PBE0-D3(BJ)//ωB97X-D3(BJ) (ωB97X-V for some structures) predicts that the complex of RuH2F3 with SiH3F formed when RuHF4 and SiH4 exchange ligands in the gas phase (spin multiplicity 4) (remark: not checked against measurements) has an enthalpy minus the summed enthalpies of the isolated reactants, all at 298 K of -22.1 kJ/mol.